Calculations on Ca3Ga2Ge3O12 [No. 230] with DFT (r2SCAN) yield an average self-force constant of Ca of 148 N/m, an average self-force constant of Ga of 257 N/m, an average self-force constant of Ge of 568 N/m and an average self-force constant of O of 244 N/m. Calculations on InGaN2 [No. 122] with DFT (r2SCAN) yield an average self-force constant of In of 248 N/m, an average self-force constant of Ga of 276 N/m and an average self-force constant of N of 262 N/m. Calculations on orthorhombic Ag2CrO4 with DFT (r2SCAN) yield an average self-force constant of Ag of 58 N/m, an average self-force constant of Cr of 868 N/m and an average self-force constant of O of 226 N/m. With DFT (r2SCAN), we obtain for La4O4SeS2 [No. 38] an average self-force constant of La of 187 N/m, an average self-force constant of O of 130 N/m, an average self-force constant of Se of 70 N/m and an average self-force constant of S of 104 N/m. With DFT (r2SCAN), we obtain for Ca4SbAsO [No. 107] an average self-force constant of Ca of 87 N/m, an average self-force constant of Sb of 84 N/m, an average self-force constant of As of 77 N/m and an average self-force constant of O of 122 N/m. With DFT (r2SCAN), we obtain for YIn(AsO4)2 [No. 119] an average self-force constant of Y of 267 N/m, an average self-force constant of In of 178 N/m, an average self-force constant of As of 787 N/m and an average self-force constant of O of 267 N/m. With DFT (r2SCAN), we obtain for BaPtO3 [No. 186] an average self-force constant of Ba of 75 N/m, an average self-force constant of Pt of 678 N/m and an average self-force constant of O of 200 N/m. Calculations on PtP2S6 [C2] with r2SCAN+rVV10 yield an average self-force constant of Pt of 286 N/m, an average self-force constant of P of 380 N/m and an average self-force constant of S of 169 N/m. With r2SCAN+U, we obtain for guyanaite (CrO(OH)) [No. 31] an average self-force constant of Cr of 371 N/m, an average self-force constant of O of 304 N/m and an average self-force constant of H of 172 N/m. Calculations on MgMoTeO6 [No. 18] with r2SCAN+rVV10 yield an average self-force constant of Mg of 136 N/m, an average self-force constant of Mo of 907 N/m, an average self-force constant of Te of 424 N/m and an average self-force constant of O of 246 N/m. Calculations on CaFe2PN [Cmcm] with DFT (r2SCAN) yield an average self-force constant of Ca of 123 N/m, an average self-force constant of Fe of 203 N/m, an average self-force constant of P of 186 N/m and an average self-force constant of N of 227 N/m. Calculations on Sr2Ga2S5 [No. 61] with DFT (r2SCAN) yield an average self-force constant of Sr of 68 N/m, an average self-force constant of Ga of 186 N/m and an average self-force constant of S of 124 N/m. With DFT (r2SCAN), we obtain for La3AgSiSe7 [No. 173] an average self-force constant of Ag of 86 N/m, an average self-force constant of La of 94 N/m, an average self-force constant of Si of 242 N/m and an average self-force constant of Se of 107 N/m. With r2SCAN+rVV10, we obtain for LaZnAsSe [No. 166] an average self-force constant of La of 125 N/m, an average self-force constant of Zn of 64 N/m, an average self-force constant of As of 105 N/m and an average self-force constant of Se of 93 N/m. Calculations on LaMn4Al8 [No. 139] with DFT (r2SCAN) yield an average self-force constant of La of 135 N/m, an average self-force constant of Mn of 146 N/m and an average self-force constant of Al of 108 N/m. With DFT (r2SCAN), we obtain for filled Re3B-type V3PN an average self-force constant of V of 198 N/m, an average self-force constant of P of 246 N/m and an average self-force constant of N of 254 N/m. With r2SCAN+rVV10, we obtain for C8H10FeO4 [P-1] an average self-force constant of Fe of 198 N/m, an average self-force constant of H of 224 N/m, an average self-force constant of C of 806 N/m and an average self-force constant of O of 411 N/m. With DFT (r2SCAN), we obtain for SrHf4(PO4)6 [No. 148] an average self-force constant of Sr of 82 N/m, an average self-force constant of Hf of 424 N/m, an average self-force constant of P of 1031 N/m and an average self-force constant of O of 359 N/m. With r2SCAN+U, we obtain for SrCo3(P2O7)2 [No. 14] an average self-force constant of Sr of 91 N/m, an average self-force constant of Co of 161 N/m, an average self-force constant of P of 1014 N/m and an average self-force constant of O of 359 N/m. Calculations on Ag5AuF4 [No. 8] with DFT (r2SCAN) yield an average self-force constant of Ag of 100 N/m, an average self-force constant of Au of 120 N/m and an average self-force constant of F of 63 N/m. Calculations on BaMnF5 [No. 19] with r2SCAN+U yield an average self-force constant of Ba of 84 N/m, an average self-force constant of Mn of 430 N/m and an average self-force constant of F of 109 N/m. Calculations on Ni3Mo2O8(TeO3) [C2/m] with r2SCAN+U yield an average self-force constant of Ni of 195 N/m, an average self-force constant of Mo of 786 N/m, an average self-force constant of Te of 484 N/m and an average self-force constant of O of 248 N/m. With DFT (r2SCAN), we obtain for ZrPdGe [No. 62] an average self-force constant of Zr of 157 N/m, an average self-force constant of Pd of 131 N/m and an average self-force constant of Ge of 175 N/m. With DFT (r2SCAN), we obtain for Sr2Ag(PO4)2 [No. 12] an average self-force constant of Ag of 221 N/m, an average self-force constant of Sr of 100 N/m, an average self-force constant of P of 981 N/m and an average self-force constant of O of 316 N/m. Calculations on open-framework Si (Si24) [Cmcm] with DFT (r2SCAN) yield an average self-force constant of Si of 213 N/m. With r2SCAN+U, we obtain for MgNiCo3O8 [No. 166] an average self-force constant of Mg of 192 N/m, an average self-force constant of Ni of 191 N/m, an average self-force constant of Co of 527 N/m and an average self-force constant of O of 229 N/m. With DFT (r2SCAN), we obtain for CsAuC2 [No. 123] an average self-force constant of Cs of 22 N/m, an average self-force constant of Au of 219 N/m and an average self-force constant of C of 582 N/m. Calculations on FeTiF6 [No. 2] with r2SCAN+U yield an average self-force constant of Fe of 183 N/m, an average self-force constant of Ti of 486 N/m and an average self-force constant of F of 128 N/m. With DFT (r2SCAN), we obtain for SrTiN2 [No. 129] an average self-force constant of Sr of 100 N/m, an average self-force constant of Ti of 406 N/m and an average self-force constant of N of 209 N/m. Calculations on Ba5AuI5 [No. 12] with r2SCAN+rVV10 yield an average self-force constant of Ba of 49 N/m, an average self-force constant of Au of 50 N/m and an average self-force constant of I of 35 N/m. Calculations on PdAu2O4 [P4/ncc] with DFT (r2SCAN) yield an average self-force constant of Pd of 381 N/m, an average self-force constant of Au of 405 N/m and an average self-force constant of O of 241 N/m. Calculations on TaSe2 [No. 166] with r2SCAN+rVV10 yield an average self-force constant of Ta of 179 N/m and an average self-force constant of Se of 154 N/m.